Computed values

Within ωB97X-D3(BJ), the gas-phase pre-insertion complex of W(CH<sub>3</sub>)<sub>6</sub> and SiH<sub>2</sub> leading to W(SiH<sub>2</sub>CH<sub>3</sub>)(CH<sub>3</sub>)<sub>5</sub> (singlet state) is found to have a r(W–C) of the scissile bond of 2.20 Å, a bond order (Mayer) of the W–C bond broken on going from reactants to products of 0.93, a d(W–Si) for the bond formed by the reaction of 4.58 Å, a Mayer bond index of the W-Si bond that the reaction creates of 0.05, a d(Si–C) for the bond formed by the reaction of 2.51 Å and a Mayer bond index of the Si-C bond that the reaction creates of 0.29.
the reactant complex of the gas-phase protolysis WH2Cp2 + HBr → WH2CpBr + CpH (singlet) was studied in ωB97X-D3(BJ), where its r(W–C) of the scissile bond equals 2.23 Å, its bond order (Mayer) of the W–C bond broken on going from reactants to products equals 2.49, its r(H–Br) of the scissile bond equals 1.47 Å, its bond order (Mayer) of the H–Br bond broken on going from reactants to products equals 0.83, its d(W–Br) for the bond formed by the reaction equals 4.04 Å and its Mayer bond index of the W-Br bond that the reaction creates equals 0.06.
Within ωB97X-D3(BJ), the ligand-exchange pathway from W(CH<sub>3</sub>)<sub>3</sub>F<sub>3</sub> + Al(CH<sub>3</sub>)<sub>3</sub> to W(CH<sub>3</sub>)<sub>4</sub>F<sub>2</sub> + Al(CH<sub>3</sub>)<sub>2</sub>F in the gas phase is found to have a r(W–C) for the bond formed in the first product of 2.14 Å, a Mayer bond order of the first product's new tungsten–carbon bond of 1.07, a first product's Hirshfeld charge on tungsten of 0.74 e, a distance between the newly bonded Al and F atoms in the second product of 1.67 Å, a MBO of the newly formed Al–F bond in product 2 of 1.06 and a Hirshfeld charge on Al in the second product of 0.65 e.